Computed values

intermetallic FeCoPt2 (I4/mmm) | PBEsol | bulk modulus B0: 243 GPa
intermetallic W2PtAl3 (R-3m) | r2SCAN | bulk modulus B0: 210 GPa
Hf4Zr2FeAs2 (hafnium zirconium iron arsenide) (Amm2) | PBEsol | bulk modulus B0: 143 GPa
Ta3Zn2N (tantalum zinc nitride) (P4132) | SevenNet-0 (machine-learned potential) | bulk modulus B0: 217 GPa
intermetallic Zr2PdAl3 (P63/mmc) | PET-OMat-S (machine-learned potential) | bulk modulus B0: 119 GPa
Mg2GeSiN4 (Pmn21) | PET-OMAD-S (machine-learned potential) | bulk modulus B0: 162 GPa
Co2Ge3 (C2/c) | PBEsol | bulk modulus B0: 134 GPa
Zn3S2Te (P3m1) | LDA | bulk modulus B0: 72 GPa
Tl8S2TeSe (P-1) | PET-MAD-S 1.6 (machine-learned potential) | bulk modulus B0: 17 GPa
Na2Sc2TiSn3O12 (R3) | MACE-MPA-0 (machine-learned potential) | bulk modulus B0: 139 GPa
Cd4HgSeTe4 (Imm2) | r2SCAN | bulk modulus B0: 42 GPa
InAl5PAs5 (Cm) | PET-OMat-S (machine-learned potential) | bulk modulus B0: 66 GPa